First-principles data

- GaInS₃ (space group P6₁, hexagonal), under uniaxial strain of -4.5% in the [0001] direction: DFT-PBEsol hole effective mass (harmonic mean over directions) 1.321 m_e, strain energy Es 8.155 meV atom⁻¹, uniaxial stress σ (positive in tension) -2.415 GPa
- Mg₃OSe₂ (space group Immm, orthorhombic): DFT-PBEsol hole effective mass (harmonic mean over directions) 0.522 m_e, median optical transition energy E_med 6.037 eV
- Mg₂O₄Sn (space group Cmc2₁, orthorhombic): revTPSS (remark: doubtful) hole effective mass (harmonic mean over directions) 1.716 m_e
- C8H6N2O2S4 (space group P-1), at 6 GPa: r²SCAN+rVV10 hole effective mass (harmonic mean over directions) 0.352 m_e
- fcc Ar (space group Fm-3m, cubic), pressure: 1.5 GPa: rVV10 (remark: doubtful) hole effective mass (harmonic mean over directions) 1.778 m_e
- SnGe5SeTe5 (space group Cm): DFT-PBEsol hole effective mass (harmonic mean over directions) 0.132 m_e
- GaN (space group P4₂/mnm, tetragonal): r²SCAN+rVV10 hole effective mass (harmonic mean over directions) 0.889 m_e; vs experiment: GaN (hexagonal, P63mc): hole mass 0.8 m_e (300 K)
- Ag₂Cl₆NaY (space group R3, rhombohedral): DFT-r2SCAN (remark: doubtful) hole effective mass (harmonic mean over directions) 2.125 m_e
- O₆P₂PdSr (space group R3, rhombohedral): DFT-HSE06 (remark: doubtful) hole effective mass (harmonic mean over directions) 4.247 m_e
- C₉H₃Cl₂NO₂S (space group C2/c, monoclinic): HSE06+D3 (remark: doubtful) hole effective mass (harmonic mean over directions) 8.269 m_e
- Al₂Mg₂Se₃Te₂ (space group P-3m1, trigonal): MGGAC hole effective mass (harmonic mean over directions) 0.883 m_e
- AsBa₂H (space group P4/nmm, tetragonal): DFT-r2SCAN hole effective mass (harmonic mean over directions) 0.450 m_e, Hill-averaged shear modulus GH 18.60 GPa, modulus of elasticity (Hill average) 47.47 GPa, C11 55.24 GPa, C12 29.79 GPa
- CH₇N₇O₄ (space group Pc, monoclinic), biaxial ε∥ = +1.2%, (001) plane: rVV10 (remark: doubtful) hole effective mass (harmonic mean over directions) 4.878 m_e
- CdCsLuTe₃ (space group Cmcm, orthorhombic): DFT-r2SCAN hole effective mass (harmonic mean over directions) 0.383 m_e
- C₆H₆IP (space group P2₁/m, monoclinic), under uniaxial strain of -2.4% in the [010] direction, other dimensions fixed: r²SCAN+D3(BJ) hole effective mass (harmonic mean over directions) 2.878 m_e, strain energy Es 0.370 meV atom⁻¹, uniaxial stress σ (positive in tension) -0.415 GPa
- C₁₆H₄Cl₄N₄ (space group P-1, triclinic), pressure: 0.5 GPa: r²SCAN+D3(BJ) (remark: doubtful: the cell isn't fully relaxed) hole effective mass (harmonic mean over directions) 1.207 m_e